First-principles data

Compound & Space group & Case & Functional & Remark & Result \\
\hline
chlorine-terminated m-HfO2(-111) with a Cl surface density of 9.2 nm⁻² & - & reaction Hf(N2H4)* + 4 Cl* → Hf vacancy + HfCl4(N2H4)(g) at a top Hf atom (originally bonded to 4 O and 3 Cl), 1.31 nm² supercell & HSE06-D3(BJ)//r2SCAN+rVV10 & not checked against measurements; includes the strain of a crowded layer; may include a rearrangement of the surface & etch product desorption energy 2.53 eV \\
a-In–Ga–Zn–O with cation ratio In:Ga:Zn = 2:2:1 & - & O atom (bonded to 2 In and 1 Ga; 2.67 Å from the defect) at interstitial H (charge -1; as H on metal; nearest metals Ga at 1.5 Å, Ga at 2.5 Å, In at 2.6 Å, In at 3.0 Å and In at 3.1 Å) & HSE06 on r2SCAN geometries & such values missed their lab check; a learned potential made the glass; usually not the lowest form at this charge; includes a lasting rearrangement of the glass & electric quadrupole coupling constant C_Q of the O-17 nucleus 5.04 MHz \\
gas-phase reaction [B(OSiMe3)3]2 → 2 B(OSiMe3)3 & - & - & r2SCAN-D4//PBE0-D3(BJ) & not checked against measurements; the dimer is a loose pair & Δ_dissH(298 K) 31.3 kJ mol⁻¹ \\
aqueous reaction HF + H16OSi10 (SMILES O[SiH]1[SiH]2[SiH2][SiH]3[SiH2][SiH]([SiH2]2)[SiH2][SiH]1[SiH2]3) → H17FOSi10 (SMILES O[SiH](F)[SiH]1[SiH2][SiH]2[SiH2][SiH2][SiH2][SiH]([SiH2]2)[SiH2]1) & - & 1 mol dm⁻³ in pure water, undissociated forms, no explicit solvent & LC-ωPBE-D3(BJ)/SMD//B3LYP-D4 & checked against only a few measurements; the continuum hydrates HF too weakly & reaction Gibbs energy ΔrG at 25 °C -76.8 kJ mol⁻¹ \\
a-In–Ga–Zn–O with cation ratio In:Ga:Zn = 2:1:2 & - & O atom (neighbours Ga at 1.86 Å (which has 4 O), Ga at 1.92 Å (5 O), Zn at 1.97 Å (4 O)), pristine, quenched model 1, 1 eV broadening, energies calibrated against the measured ZnO peak & r2SCAN with half a core hole & such values missed their lab check; a learned potential made the glass & rising-edge energy at 0.25 Mb in the O K-edge absorption spectrum 532.66 eV; O K-edge XAS centroid (528–548 eV) 539.03 eV; energy of the absorption maximum in the single-peaked O K-edge spectrum 536.4 eV \\
elementary step CH3C(CH)CH* + * → CH3CCH* + CH* on W(110) & - & - & RPBE//rev-vdW-DF2 & - & barrier height from the adsorbed reactant to the transition state 0.21 eV \\
Rh(111) (clean surface) & - & F atom (bonded to Mo; F-Mo 1.85 Å) of intact adsorbed MoF6, at a coverage of 1.01/nm² & PBEsol ΔSCF on r2SCAN+rVV10 geometries & its lab check passed, but had no case like this & binding energy Eb of the fluorine 1s level with respect to the Fermi energy after calibration to one experimental line 683.48 eV \\
the sublimation Al2(StBu)6(s) → Al2(StBu)6(g) & - & molecular crystal, space group P-1, 1 formula unit per primitive cell, an ordered model of a disordered crystal & r2SCAN-D4//rev-vdW-DF2 & the same calculation in rev-vdW-DF2 missed its lab check on differences between like compounds & E_sub (no ZPE or thermal corrections) 154.2 kJ mol⁻¹; enthalpy of sublimation at 298 K, estimated as the static sublimation energy minus 2RT 149.2 kJ mol⁻¹; D4 term of the sublimation energy excluding zero-point and thermal effects 112.2 kJ mol⁻¹ \\
Si(100)-(2×1), with one F on each dimer atom & - & surface F atom (bonded to Si, and to Al of the adsorbate; level with the adsorbate-free surface's top heavy atom) beside reacted AlCl3 (split into AlCl2F (with F from the slab, on F) and Cl (on Si)), coverage 0.85 per nm² & r2SCAN ΔSCF on r2SCAN+rVV10 geometries & its lab check passed, but had no case like this; other products may be lower & F 1s binding energy (referenced to the vacuum level of the adsorbate-free surface, calibrated to one measured line) 693.22 eV \\
reaction Ru(C6H6)(chd)(g) + 5 CH3CH2OH(g) → Ru(s) + 5 CH3CHO(g) + 6 C2H4(g) & - & chd: 1,3-cyclohexadiene & optB88-vdW//rev-vdW-DF2 & this method missed its lab check, putting depositions too far uphill & E_elec(products) − E_elec(reactants) 4.36 eV; Gibbs free energy of reaction at 200 °C and 1 bar partial pressure of each gas -0.67 eV; Gibbs free energy of reaction at 300 °C and 1 bar partial pressure of each gas -1.56 eV; Gibbs free energy of reaction at 400 °C and 1 bar partial pressure of each gas -2.45 eV \\
perovskite CaSnO3 & - & stress-free, space group Pnma, pseudocubic axes a ≤ b ≤ c & PBEsol on r2SCAN+rVV10 geometries & this method missed its lab check & aa component of the electronic dielectric tensor 4.32; bb component of the electronic dielectric tensor 4.36; high-frequency relative permittivity parallel to the c axis 4.36 \\
Os & P63/mmc & (0001) lamella of four cubic-stacked layers, both boundaries taken together & r²SCAN & not checked against measurements & planar fault energy 1642 mJ/m²; unrelaxed fault energy 1844 mJ/m² \\